At the PBE level, cubic PbZrO3 (started as Pmmm) shows an energy relative to the Pm-3m phase of 0.00 meV per atom.

According to PBEsol, cubic perovskite PbTiO3 (started as Pmmm) has an energy relative to the Pm-3m phase of 0.00 meV per atom.